Computed values

Compound	Symmetry	System	Theory	Result
SnAlTe	#166	temperature: 600, doping: 20	scattering in proportion to the density of states in r2SCAN with spin-orbit coupling	Seebeck coefficient with 10²⁰ electrons per cm³ at 600 K, with scattering in proportion to the density of states -55 μV/K; Seebeck coefficient with 10²⁰ holes per cm³ at 600 K, with scattering in proportion to the density of states 31 μV/K
AuPb$_{2}$I$_{7}$	#2	-	HSE06	computed least direct gap 1.51 eV
LiB$_{3}$O$_{5}$	#122	-	r²SCAN	net magnetic moment 0.0 μB per atom
Y$_{2}$C$_{2}$O$_{10}$S	#43	wavelength: 1064	crystal optics for second-harmonic generation (r2SCAN's bands, shifted to HSE06's gap)	walk-off of the best phase-matched direction at 1064 nm 1.3 degrees; birefringence at 1064 nm 0.051; shortest phase-matched harmonic 284 nm
RbPb4Bi3	R-3m	-	r²SCAN	net magnetic moment 0.0 μB per atom
TiH$_{3}$	#223	-	LDA	formation energy -0.4 eV per atom
ZrNBr	#166	-	derived from perturbation theory for the dielectric response (r2SCAN)	largest principal refractive index 2.48; largest principal Born charge of Zr 5.10 e
WO2I2	Imm2	-	r2SCAN+rVV10	formation energy -1.4 eV per atom